When an O atom (bonded to 2 Ga and 1 Zn at 1.83 to 1.98 Å) in low-density a-InGaZnO₄ (ρ = 5.24 g/cm³) (pristine, quenched model 7) is calculated with HSE06 on r2SCAN geometries (remark: such values missed their lab check; a learned potential made the glass), the quadrupole coupling C_Q of ¹⁷O is 5.78 MHz.

We ran HSE06 on r2SCAN geometries on an O atom (bonded to 2 In and 1 Zn; 3.14 Å from the defect) at an O vacancy holding one H (charge -1; as H on metal; the missing O was bonded to 1 In, 1 Ga and 1 Zn; nearest metals Ga at 1.4 Å, In at 1.8 Å, Zn at 2.2 Å, In at 3.2 Å and Zn at 3.3 Å) in amorphous mixed oxide of indium, gallium and zinc in the atomic proportions 4:2:3 (remark: such values missed their lab check; a learned potential made the glass; it may ionize in a larger cell; metals trap two of the electrons, and in HSE06 such forms are almost never as stable as charge +1) and found that its quadrupole coupling C_Q of ¹⁷O is 5.05 MHz.

We ran HSE06 on r2SCAN geometries on an O atom (bonded to 1 In and 2 Ga at 1.81 to 2.19 Å) in amorphous ternary oxide containing indium and gallium in a mole ratio of 2 to 1 (pristine, quenched model 1) (remark: such values missed their lab check; a learned potential made the glass; the sign means little, as η is near 1) and found that its quadrupole coupling C_Q of ¹⁷O is -4.00 MHz.

We ran LAK on r2SCAN geometries on an O atom (neighbours In at 2.04 Å (which has 5 O), In at 2.08 Å (6 O), In at 2.11 Å (6 O); 2.63 Å from the defect) at interstitial H (charge -1; as H on metal; nearest metals In at 1.8 Å, In at 2.1 Å, Ga at 2.9 Å, In at 3.0 Å and Ga at 3.4 Å) in amorphous mixed oxide of indium, gallium and zinc in the atomic proportions 2:3:1 (remark: such values missed their lab check; a learned potential made the glass; usually not the lowest form at this charge) and found that its quadrupole coupling C_Q of ¹⁷O is 3.92 MHz and its field-gradient asymmetry η is 0.51.